Simulation summary

r2SCAN+rVV10 predicts that Ca(111) in contact with ZrC(110) has an interlayer distance at the interface of 1.99 Å. r2SCAN with HSE06 band edges gives the Eu/AlSb(001) contact (remark: this method failed a lab check: a barrier's change between two contacts on one III–V crystal; this method failed a lab check: a barrier's change between two nitrides or other such compounds on Si or Ge) an electron barrier height of 0.59 eV and a hole barrier height of 0.98 eV.